First-principles data

AgCl(100), reaction Ag* + Cl* + Hacac(g) → Ag vacancy + Ag(acac)(g) + HCl(g) at a top Ag atom (originally bonded to 4 Cl), in-plane supercell area: 1.81 nm2 by HSE06-D3(BJ)//r²SCAN+rVV10 (remark: r2SCAN+rVV10 missed its lab check on which materials etch; the whole slab distorted, so it may not be the real surface) -> overall reaction energy per atom removed 3.67 eV
wurtzite-type AlN(0001) capacitor with Ti-terminated TiN(111) electrodes at zero bias, film: 6 cation layers, single domain, electrodes: cubic (B1) TiN strained to film, interfaces: abrupt by r²SCAN+rVV10 (remark: not checked against measurements) -> lower principal strain of the electrode to fit the film (positive if tensile) 3.9 %, higher principal strain of the electrode to fit the film (positive if tensile) 3.9 %